DFT results

AlB2-type ZrB2 [P6/mmm], Gd substituting for Zr, 1 in 8 by HSE → density of states within about 0.4 eV of the Fermi level 0.092 states/eV per atom, spin polarisation near the Fermi level -4.93 %, net spin moment of the cell 7.122 μB, largest spin moment on one atom 6.959 μB
Ga₃In₃S₂Te₄ [Cm], atomically thin sheet, 1 layer by rVV10 → hole mass (harmonic mean over directions) 0.332 m_e
Mg4La2PdAu [Amm2], neutral N interstitial, 32-atom cell, from the pure elements by HSE (remark: doubtful: it includes the strain energy of another functional's geometry) → defect formation energy -1.2 eV
Sc₅SbTe₅ [P1̄], neutral vacant Te site (site 3 of 3), 33-atom cell, from the pure elements by r²SCAN → defect formation energy 4.0 eV
fluorite-type uranium dinitride by HSE → calculated band gap 1.5 eV
gallium aluminum arsenide (Ga₃AlAs₄) [P3m1], (112̄0)-oriented surface, 8.0 Å film by PBE0@PBE → electron affinity 3.2 eV
LaNiRuGe2 [F222] by HSE → volume 18 Å³ per atom
Sc-Hf-Zn compound ScHfZn₂ [P4/mmm], (110)-oriented surface, 4.6 Å film by HSE → work function 3.7 eV
WIrRh2 [Amm2], neutral Ir-on-W antisite (site 2 of 2), 32-atom cell by r²SCAN → density of states within about 0.4 eV of the Fermi level 0.788 states/eV per atom
SrPdNiGa5 [Imm2], (010) surface, 10.7 Å film by HSE → calculated band gap 0.0 eV
molybdenum carbide (Mo₆C₅) [C2/m] by GGA-PBEsol → density of states within about 0.4 eV of the Fermi level 0.585 states/eV per atom
Ta3TiC4 [I4/mmm] by mBEEF → density of states within about 0.4 eV of the Fermi level 0.307 states/eV per atom
indium aluminum arsenide (InAl₂As₃) [Cc], Ga incorporated on the In sublattice, 1 in 8 by GGA-PBEsol → substitution energy -0.2 eV
SnHfGe₂O₈ [Imm2], neutral H interstitial defect, 36-atom cell, from the pure elements by rev-vdW-DF2 (remark: doubtful: it includes the strain energy of another functional's geometry) → defect formation energy 1.1 eV
TaWSe4 [Pmma], neutral W-on-Se antisite (next to 2 Ta and 1 W), 24-atom cell by HSE → density of states within about 0.4 eV of the Fermi level 0.217 states/eV per atom
Y-Ni-Pb compound Y₅NiPb₃ [P6₃/mcm], neutral Y antisite on the Ni site, 36-atom cell, from the pure elements by r²SCAN → defect formation energy 2.1 eV